Calculated properties

Crystal, Symmetry, Method, Remark, Highest-frequency Γ mode without LO–TO splitting [cm-1]
rhombohedral SrCaNI, "R3̄m, rhombohedral", BEEF-vdW, without LO-TO splitting, 420